{"formula": "MnPSe3", "case": "sheet, on the lattice of MnPS3", "xc": "PBEsol", "net magnetization [μ_B/atom]": 0.91}